Q: What does GGA-PBEsol give for GaAl2 (space group P-3m1)?
A: The DOS within ~0.2 eV of EF is 0.384 states/eV per atom and the average Fermi velocity is 13.71 10⁵ m/s.

Q: What does r²SCAN give for tetragonal CuAl3 (space group P4/mmm)?
A: The DOS within ~0.2 eV of EF is 0.279 states/eV per atom and the average Fermi velocity is 11.50 10⁵ m/s.

Q: What does DFT-LDA give for Cr2PI (space group Pmn21) (-1% uniaxial strain along [001])?
A: The DOS within ~0.2 eV of EF is 0.668 states/eV per atom and the maximum site-projected spin moment is 3.413 μ_B.

Q: What does GGA-PBEsol give for Au2CuSn (space group P3m1)?
A: The DOS within ~0.2 eV of EF is 0.394 states/eV per atom.

Q: What does GGA-PBEsol give for a two-dimensional crystal of TaPtS3Se (strained -2% along both in-plane axes)?
A: The DOS within ~0.2 eV of EF is 0.585 states/eV per atom, the energy relative to the unstrained structure is 8.785 meV/atom and the mean in-plane stress (σxx + σyy)/2 (negative in compression) is -2.061 N/m.

Q: What does GGA-PBE give for rhombohedral ZrNb3C4 (space group R-3m)?
A: The DOS within ~0.2 eV of EF is 0.335 states/eV per atom.

Task: estimate the PW91 result for cubic MnZn (space group Pm-3m).
Answer: DOS within ~0.2 eV of EF 0.558 states/eV per atom, average Fermi velocity 3.433 10⁵ m/s, spin polarization ratio near the Fermi energy -0.90 % and maximum site-projected spin moment 3.014 μ_B
In experiments on Mn0.50Zn0.50 (alloy, β1, CsCl type, Pm-3m), the ordered moment is 3.4 μB (for Mn, canted, total Mn moment, neutron diffraction).

Task: estimate the SCAN result for Nb.
Answer: DOS within ~0.2 eV of EF 1.484 states/eV per atom and average Fermi velocity 5.713 10⁵ m/s